First-principles data

ordered Ta<sub>0.2</sub>Nb<sub>0.8</sub> in #166; LDA; near-Fermi-level density of states (DOS, window half-width ≈ 0.2 eV): 1.466 states/eV per atom
Ca<sub>3</sub>PtAl<sub>3</sub>Sn<sub>2</sub> in #189; r²SCAN (remark: doubtful: the average over energy may be far from the value at the Fermi level itself, and can even change the other way); near-Fermi-level density of states (DOS, window half-width ≈ 0.2 eV): 0.353 states/eV per atom
TaMo<sub>3</sub>Ni<sub>2</sub> in #42; LDA; near-Fermi-level density of states (DOS, window half-width ≈ 0.2 eV): 0.998 states/eV per atom
Ti<sub>4</sub>TaV<sub>3</sub>Mn<sub>2</sub> in #38; LDA; near-Fermi-level density of states (DOS, window half-width ≈ 0.2 eV): 1.457 states/eV per atom
LaCaSi4 in I-4m2; GGA-PBEsol; near-Fermi-level density of states (DOS, window half-width ≈ 0.2 eV): 0.375 states/eV per atom; intraband plasma frequency ω<sub>p</sub> (isotropic average): 4.153 eV; ħω_p,ab: 4.670 eV; c-axis Drude plasma frequency: 2.852 eV; direction-averaged resistivity scaling figure of merit (ρ<sub>0λ</sub>): 18.24 10⁻¹⁶ Ω m²; ρλ figure of merit for basal-plane transport: 15.79 10⁻¹⁶ Ω m²
MnAgZnIn in #99; r2SCAN+SOC (remark: doubtful); near-Fermi-level density of states (DOS, window half-width ≈ 0.2 eV): 0.396 states/eV per atom
NbAuPd in Cmme; optB88-vdW; near-Fermi-level density of states (DOS, window half-width ≈ 0.2 eV): 0.640 states/eV per atom
Ba<sub>2</sub>O in #129; GGA-PBEsol; near-Fermi-level density of states (DOS, window half-width ≈ 0.2 eV): 0.683 states/eV per atom
Al2In2N2PAs in Pmm2, +1% biaxial strain in the (100) plane; r²SCAN; near-Fermi-level density of states (DOS, window half-width ≈ 0.2 eV): 0.128 states/eV per atom; strain energy E<sub>s</sub>: 1.952 meV atom⁻¹; mean in-plane stress (negative in compression): 1.776 GPa
TiNiSi4 in P4/mmm, +0.8% biaxial strain in the (100) plane; LDA; near-Fermi-level density of states (DOS, window half-width ≈ 0.2 eV): 0.370 states/eV per atom
HfScCu in #123; GGA-PBEsol (remark: doubtful: the average over energy may be far from the value at the Fermi level itself, and can even change the other way); near-Fermi-level density of states (DOS, window half-width ≈ 0.2 eV): 1.408 states/eV per atom
CdSn2As2 in R-3m, +4.5% shear strain between [11-20] and [1-100]; LDA; near-Fermi-level density of states (DOS, window half-width ≈ 0.2 eV): 0.276 states/eV per atom; strain energy E<sub>s</sub>: 4.960 meV atom⁻¹; shearing stress: 1.522 GPa